## a-SiO2 (4.1 F/nm²), etch step (*O)2SiF2 + HF(g) + HF(g) → (*O)SiF3 + *OH + HF(g) (HF breaking the Si-O back bond, with a second HF as the proton's relay), Si site, starting coordination 2 F (1.56, 1.58 Å) + 2 O (1.60, 1.61 Å), rupture of the 1.61 Å bond, lateral cell area 1.45 nm²
r²SCAN+rVV10 results
remark: one patch of a glass that a learned potential made; one site of one small amorphous model; the surface is metastable, as it has a lower form; charges from the smooth valence density
QTAIM charge of the reacting O atom in the transition state: -1.57 e
QTAIM charge of the reacting Si atom in the transition state: 3.29 e

## an isolated pair of neutral F and Re atoms, lowest electronic state found, head-on collision, by centre-of-mass energy
scalar-relativistic ωB97M-V results
remark: not checked against measurements
classical turning point at 300 eV: 0.696 Å
classical turning point at 1000 eV: 0.4977 Å
classical turning point at 3000 eV: 0.3397 Å

## tetragonal (P42/nmc) Hf0.5Zr0.5O2 with Lu on 6.25% of the cation sites and compensating vacancies on 1.56% of the O sites, clamped to the polar phase's (001) plane at 0% biaxial strain, in its own lowest orientation, one quasi-random Hf15Zr15Lu2O63 cell
r²SCAN results
remark: the same calculation in r2SCAN+rVV10 missed its lab check; the tetragonal cell is distorted, and is tetragonal only on average
direction-averaged clamped-strain static permittivity: 48.3
static κ normal to the film at fixed strain, in-plane fourfold axis: 61.0
smallest eigenvalue of the static εr tensor at zero strain change: 20.6
intermediate principal low-frequency dielectric constant at constant strain, ionic plus electronic: 39.0
greatest principal value of the static relative permittivity tensor at zero strain change: 85.4

## Si substituting for one Mo atom 4.0 Å beneath the stepped Mo(321) surface
RPBE on rescaled rev-vdW-DF2 geometries results
remark: the same calculation in rev-vdW-DF2 missed its lab check on pure metals
ΔE_sub (Si from Si(s), Mo to Mo(s)): -0.35 eV